FePtNi, (100) slab, about 8 Å thick (on the ordered crystal's own axes) | MS-PBEl | density of electronic states g(E) within roughly 0.2 eV on either side of the Fermi level: 0.761 states/eV per atom | spin polarization near E_F: -55.27 % | maximum local spin moment: 3.195 Bohr magnetons
L21 FeCo2Ga, point defect Au_Fe, 1 in 8 | TM (remark: doubtful: it includes the strain energy of another functional's geometry) | energy of substitution: 1.71 eV
Ti3Fe4Ga (110) (space group P4/mmm), 10.3 Å film | PBEsol | γ_surf: 2.60 J/m2
Ti5Fe4Rh (space group P4/mmm) | PBEsol | formation enthalpy: -0.53 eV atom⁻¹
InGa4As2Sb3 (space group R3m) | r2SCAN+SOC | density of electronic states g(E) within roughly 0.2 eV on either side of the Fermi level: 0.016 states/eV per atom
ZrTi2Mn (space group P4/mmm), (110) surface, 8.5 Å film | LDA (remark: doubtful: it includes the strain energy of another functional's geometry) | γ_surf: 2.10 J/m2
Mg3Ga2Al (space group Ibam) | TASK | density of electronic states g(E) within roughly 0.4 eV on either side of the Fermi level: 0.250 states/eV per atom
Mn2IrN (space group P-6m2), (11-20) surface, 6.6 Å film | PBEsol (remark: doubtful) | γ_surf: 3.26 J/m2
Ni2ZrGe2 (100) (space group P4/nmm), 5.7 Å film | r2SCAN+rVV10 | γ_surf: 1.89 J/m2
RbLiCdS2 (space group C2/m) | HSE06 | V/N: 26.1 Å3/atom
Ti6Al2O (space group P-3m1), (0001) surface, 9.3 Å film | HSE06 | work function Φ: 4.53 eV
V3PO7 (11-20) (space group R3m), 8.0 Å film | r2SCAN+D3(BJ)-ATM | electron affinity: 4.13 eV
ε-nickel nitride, point defect Pt_Ni, 1 in 18 | r2SCAN+rVV10 (remark: doubtful: it includes the strain energy of another functional's geometry) | energy of substitution: 0.95 eV
Zr6V5BiC2 (space group R3m), far pair | HSE06 (remark: doubtful: it includes the strain energy of another functional's geometry) | pair interaction energy (negative = attractive): 0.720 eV
Ti3Mo4RuN8 (space group Cm), point defect V_N[0] (site 6 of 8), 32-atom cell | HSE06 | density of electronic states g(E) within roughly 0.4 eV on either side of the Fermi level: 0.236 states/eV per atom
ScPtIn2 (space group I4/mmm), (100) surface, 9.0 Å film | HSE06 (remark: doubtful) | density of electronic states g(E) within roughly 0.2 eV on either side of the Fermi level: 0.402 states/eV per atom
Co3CuAl4 (space group P4/mmm), point defect Cu_Al[0] (8-fold site), 32-atom cell | HSE06 | density of electronic states g(E) within roughly 0.4 eV on either side of the Fermi level: 0.197 states/eV per atom
Sr2IrN2 (001) (space group I4/mmm), 18.6 Å film | HSE06 (remark: doubtful: it includes the strain energy of another functional's geometry) | γ_surf: 0.71 J/m2
CsCdZn3As3 (space group Pmm2) | r2SCANh | calculated widest DOS gap near the Fermi level E_F: 0.746 eV | calculated HOMO-LUMO energy gap ΔE_HL: 0.746 eV
Pd8AgZn2, (010) slab, about 10 Å thick (on the ordered crystal's own axes) | vdW-DF-cx | work function Φ: 4.90 eV
CsRbK2Lu4P4O2 (space group Amm2) | MACE-MPA-0 (machine-learned potential) | formation enthalpy: -1.47 eV atom⁻¹
Sr6N2BiSb (space group Fm-3m), neutral Kr interstitial, 30-atom cell, from the pure elements | MACE-MPA-0 (machine-learned potential) | defect formation enthalpy ΔH_f: 1.23 eV
chalcopyrite MgSiP2 (space group I-42d), Co substituting for Mg, 1 in 16 | PBEsol+DMFT | largest long-lived d-shell local moment in the paramagnetic state: 2.787 Bohr magnetons | largest instantaneous d-shell moment m_inst: 2.847 Bohr magnetons
GaAl2N2P (space group P3m1), point defect Pb_Al (site 3 of 4), 1 in 16 | PBEsol | energy of substitution: 3.24 eV
Ti3B4 (space group C2/m), point defect Sn_Ti (7-fold site), 1 in 15 | PBEsol | density of electronic states g(E) within roughly 0.4 eV on either side of the Fermi level: 0.343 states/eV per atom
SrGa2B2O7 (space group R32), point defect Ge_B, 1 in 8 | r2SCAN+rVV10 | net μ_spin per cell: 1 Bohr magnetons | maximum local spin moment: 0.134 Bohr magnetons
LiBaP (11-20) (space group P-6m2), 13.1 Å film | HSE06 | calculated lowest direct bandgap: 1.187 eV
CaPtAl (space group P4/nmm), (100) surface, 8.4 Å film | HSE06 (remark: doubtful: it includes the strain energy of another functional's geometry) | γ_surf: 1.03 J/m2
CoPdNi (100) (space group C2/m), 21.3 Å film | r2SCAN+rVV10 | density of electronic states g(E) within roughly 0.2 eV on either side of the Fermi level: 0.829 states/eV per atom | spin polarization near E_F: -68.14 % | maximum local spin moment: 2.147 Bohr magnetons
CdZn2O3 (space group Cc) | HSE06 | calculated lowest direct bandgap: 1.729 eV
AuAgIn (space group P3m1), point defect Pb_In (site 4 of 4), 1 in 16 | TM (remark: doubtful: it includes the strain energy of another functional's geometry) | energy of substitution: 0.80 eV
Nb4MoGe3 (101) (space group I4/mcm), 4.5 Å film | HISS (remark: doubtful: it includes the strain energy of another functional's geometry) | γ_surf: 2.01 J/m2